Crystal & System & Method & On-site force constant of Fe (softest direction) [eV/Å²] & On-site force constant of Fe (intermediate direction) [eV/Å²] & On-site force constant of Fe (stiffest direction) [eV/Å²] \\
\hline
β-Si$_{3}$N$_{4}$ & $\mathrm{Fe_{i}}$ defect, neutral, 2 unpaired electrons & DFT-HSE06 & 2.6 & 2.6 & 2.7 \\